## monoclinic AmBr₆Rb₂ in C2/m
r2SCAN+rVV10 results
zz component of the Rb electric-field-gradient tensor in its principal axis system: -1.01 ×10²¹ V/m²
quadrupole asymmetry parameter for rubidium: 0.78
magnitude of C_Q(Rb): 3.25 MHz
highest-frequency Rb NQR line: 1.78 MHz